Calculated properties

When the reaction O-H* + O-Ge(OH)3* → (O)2Ge(OH)2* + H2O (condensation; following O-H* + GeCl4 → O-GeCl3* + HCl and then O-GeCl3* + H2O → O-GeCl2(OH)* + HCl and then O-GeCl2(OH)* + H2O → O-GeCl(OH)2* + HCl and then O-GeCl(OH)2* + H2O → O-Ge(OH)3* + HCl; the grafted Ge is bonded to one O of the surface) on OH-terminated amorphous SiO2 (4.1 OH nm⁻²) (lateral cell size 1.45 nm²) is calculated with transition-state theory on rev-vdW-DF2//r²SCAN+rVV10 (remark: not checked against measurements; one patch of a glass that a learned potential made), the common logarithm of the barrier-crossing rate coefficient in s⁻¹ at 100 °C is 4.4, the common logarithm of the barrier-crossing rate coefficient in s⁻¹ at 200 °C is 5.9, the common logarithm of the barrier-crossing rate coefficient in s⁻¹ at 300 °C is 6.9 and the common logarithm of the barrier-crossing rate coefficient in s⁻¹ at 400 °C is 7.6.